Computed values

1. monoclinic Y$_{3}$Ag$_{2}$Zn$_{4}$ (space group C2/m): r2SCAN nearest neighbours (Zn–Zn) 2.51 Å, nearest neighbours (Ag–Zn) 2.63 Å, nearest neighbours (Y–Zn) 3.10 Å
2. orthorhombic MnAl$_{2}$O$_{4}$ (space group Imma): r2SCAN+U mean Bader charge (Mn) 1.50 e, mean Bader charge (Al) 2.57 e, mean Bader charge (O) -1.66 e
3. NdPd2Si2 (neodymium palladium silicide) (space group I4/mmm): r2SCAN electrons per atom (filled shells, Nd 5d) 2.2, band centre from the Fermi level (filled shells, Nd 5d) -2.52 eV, electrons per atom (filled shells, Pd 4d) 9.3, band centre from the Fermi level (filled shells, Pd 4d) -3.77 eV, electrons per atom (filled shells, Si 3p) 2.9, band centre from the Fermi level (filled shells, Si 3p) -3.40 eV
4. tetragonal Sr$_{2}$Cu$_{4}$BiAs$_{3}$ (space group P$\bar{4}$m2): r2SCAN shear modulus 26.2 GPa, Young's modulus 70.6 GPa, Poisson ratio 0.35, density 7.15 g/cm³, hydrostatic bulk modulus 75.9 GPa, universal anisotropy index 0.18
5. olivine LiMnAsO$_{4}$: r2SCAN+U electrons per atom (filled shells, O 2p) 5.1, band centre from the valence band top (filled shells, O 2p) -3.74 eV
6. monoclinic C$_{4}$HN$_{5}$ (space group P2$_{1}$/c): r2SCAN+rVV10 bulk over shear modulus 1.96, longitudinal sound speed 4.13 km/s, transverse sound speed 2.28 km/s, mean sound speed 2.54 km/s, Debye temperature 330 K, minimum lattice thermal conductivity 0.92 W/(m K)
7. rhombohedral K$_{2}$CaHgBr$_{6}$ (space group R3): r2SCAN+rVV10 electron mass (in the ab plane) 0.71 m_e, electron mass (along c) 0.54 m_e
8. monoclinic Zr$_{2}$PtAu (space group P2$_{1}$/m): r2SCAN mean Bader charge (Zr) 1.78 e, mean Bader charge (Pt) -1.94 e, mean Bader charge (Au) -1.63 e
9. C15 YIr$_{2}$: r2SCAN electrons per atom (filled shells, Y 4d) 2.1, band centre from the Fermi level (filled shells, Y 4d) -2.97 eV, electrons per atom (filled shells, Ir 5d) 8.0, band centre from the Fermi level (filled shells, Ir 5d) -3.04 eV
10. cubic La$_{4}$RhAl$_{12}$ (space group Im$\bar{3}$m): r2SCAN plasma frequency 3.39 eV, rms Fermi velocity 5.42 ×10⁵ m/s, resistivity times mean free path 24.6 ×10⁻¹⁶ Ω m²
11. monoclinic NaGaH$_{3}$BP$_{2}$O$_{10}$ (space group C2/c): r2SCAN electron mass (at 4° from c) 0.46 m_e, electron mass (along b) 0.48 m_e, electron mass (at 4° from the normal to the bc plane) 0.67 m_e
12. ScAuP2 (space group P4/nmm): r2SCAN states at Fermi level with spin-orbit coupling 0.31 per eV per atom
13. hexagonal La$_{3}$TiSb$_{5}$ (space group P6$_{3}$/mcm): r2SCAN+rVV10 nearest neighbours (Ti–Sb) 2.85 Å, nearest neighbours (Sb–Sb) 3.14 Å, nearest neighbours (La–Sb) 3.21 Å
14. cubic TaVMoFe (space group F$\bar{4}$3m): r2SCAN + spin-orbit coupling spin magnetisation 0.14 T
15. ScAu4Al3 (space group R-3m): r2SCAN (remark: metallic, and in good metals electrons carry most of the heat) bulk over shear modulus 5.76, longitudinal sound speed 3.62 km/s, transverse sound speed 1.36 km/s, mean sound speed 1.54 km/s, Debye temperature 179 K, minimum lattice thermal conductivity 0.53 W/(m K)
16. RaZnAm2S5 (space group I4/mcm): HSE06 computed least direct gap 1.30 eV